At the OFR2 level, Pd1 Pt1 S3 Se1 [No. 8] (remark: doubtful: it includes the strain energy of another functional's geometry) shows an energy of mixing from PtPdS4 and PtPdSe4 in the C2/m structure of 6.915 meV/atom.